| Compound | Space group | System | Functional | Remark | Calculated energy band gap [eV] |
|---|---|---|---|---|---|
| (110)-oriented InAgIrMg surface | No. 216 | 4.6-Å-thick slab | r2SCAN meta-GGA | - | 0.00 |
| ordered Ta$_{1.5}$Nb$_{1.5}$In | No. 107 | - | r2SCAN meta-GGA | - | 0.00 |
| Mn$_{2}$TaGe | No. 225 | - | r2SCAN+rVV10 | - | 0.00 |
| (100)-oriented Al$_{2}$Au$_{2}$Sr surface | No. 139 | 8.6-Å-thick slab | HSE06 hybrid DFT | - | 0.00 |
| (100)-oriented SnAgNi$_{2}$ surface | No. 40 | 4.4-Å-thick slab | DFT-LDA | - | 0.00 |
| Bi$_{2}$FeF$_{8}$ | No. 12 | - | WC | doubtful: the gap is so narrow that the bands may be crossed or inverted | 0.14 |
| (110)-oriented CuAsO$_{4}$ surface | No. 109 | 9.0-Å-thick slab | DFT (PBEsol) | doubtful: the gap is so narrow that the bands may be crossed or inverted | 0.14 |
| BiZnFr | - | film, in (11$\bar{2}$0) orientation,, thickness ≈ 9 Å, Sb substituted for the outermost Bi | DFT (PBEsol) | - | 0.81 |
| (100)-oriented Bi$_{4}$Y$_{5}$Se surface | No. 87 | 14.5-Å-thick slab | HISS | - | 0.00 |
| GaPdSc | - | film, in (001) orientation,, film thickness ~8 Å | DFT (PBEsol) | - | 0.00 |
| Mg$_{3}$Ni$_{2}$Sr | No. 191 | - | HSE06 hybrid DFT | - | 0.00 |
| InCuSrSe$_{3}$ | No. 11 | - | r2SCAN+D3(BJ)-ATM | - | 0.60 |
| barium dioxide (BaO$_{2}$) | No. 62 | - | r2SCAN meta-GGA | - | 3.00 |
| SrAg2SbAs | P4/nmm | - | HISS | - | 0.00 |
| (100)-oriented Pt$_{2}$BaAs$_{2}$ surface | No. 139 | 6.7-Å-thick slab | DFT-LDA | - | 0.00 |
| Na$_{2}$H$_{6}$PtO$_{6}$ | No. 147 | free-standing 2D crystal, 2-layer slab | rVV10 | - | 2.67 |
| Ti6CBi2 | I4/mmm | (101) surface, 9.7 Å film | HSE06 hybrid DFT | - | 0.00 |
| Cd3Se2Te | Imm2 | (010) surface, 13.2 Å film | HISS | - | 2.08 |
| In$_{2}$Ag$_{2}$MgSr | No. 164 | - | N12 | - | 0.00 |
| Zn$_{4}$Pd$_{5}$Pt$_{4}$ | - | film, in (110) orientation,, approximately 14 Å thick, indexed in the unit cell of the ordered structure | optB88-vdW | - | 0.00 |
| ordered Cs$_{1.5}$Na$_{0.5}$AuAs | No. 6 | - | MGGAC | - | 1.22 |
| (10$\bar{1}$0)-oriented ZnNi$_{3}$Ta$_{2}$ surface | No. 194 | 12.6-Å-thick slab | DFT (PBEsol) | - | 0.00 |
| Al$_{4}$AgCo$_{2}$ | No. 166 | - | DFT (PBEsol) | - | 0.00 |
| GaMo$_{3}$B$_{3}$ | No. 44 | - | HSE12s | - | 0.00 |